DFT results

crystal  space group  system  functional  remark  work function [eV]
Cr2AlC  R3m  (11-20) surface, 7.0 Å film  HISS  doubtful  4.1
NiSb$_{2}$Tb  P4/nmm  (100) surface plane, 8.6 Å slab  HSE06  -  3.9
NiP$_{2}$W  P6$_{3}$/mmc  (10-10) surface plane, 5.7 Å slab  HSEsol  -  5.1
IrRh$_{2}$  I4$_{1}$/amd  (001) surface plane, 22.8 Å slab  r²SCAN  -  5.4
Au$_{3}$Bi$_{2}$In$_{2}$  C2/m  (110) surface plane, 12.2 Å slab  HSE06  doubtful: the cells may differ in a second way, such as a distortion that only some of them made, so their differences needn't come from the stated change  4.1
HfNbTa  I4mm  (100) surface plane, 8.4 Å slab  HSE06  -  3.3
Fe$_{2}$Ge$_{2}$Y  I4/mmm  (100) surface plane, 3.9 Å slab  HISS  doubtful  4.4
MoTi  Pmmn  (010) surface plane, 11.0 Å slab  HSE06  -  3.4
C$_{3}$N$_{2}$Zr$_{6}$  C2/m  (110) surface plane, 4.7 Å slab  PBEsol  -  3.0
Sr2NiGe  R3m  (11-20) surface, 10.5 Å film  PBEsol  -  2.9
Sc$_{2}$SeSi  Cmcm  (110) surface plane, 7.6 Å slab  WC  -  2.8
La$_{6}$O$_{2}$Sn$_{3}$  I4/mmm  (101) surface plane, 4.8 Å slab  r²SCAN  -  2.3